DFT results

- Li₂O₆PV in Pna2₁: DFT-r2SCAN mean atomic volume 10.2 Å³/atom
- CuLa₂Pd₄Zn₃ in P4̄m2: DFT-r2SCAN DOS at the Fermi level 0.45 per eV per atom
- Ba₂GaIn₃Mg₄ in P4̄m2: DFT-r2SCAN mean Ba Bader volume 30.7 Å3, mean Mg Bader volume 10.5 Å3, mean In Bader volume 49.9 Å3, mean Ga Bader volume 37.7 Å3
- Cs2Mn(AsO4)(CO3) in P21/m: r2SCAN+U energy above the ground-state hull 34 meV per atom, calculated density 3.77 g/cm³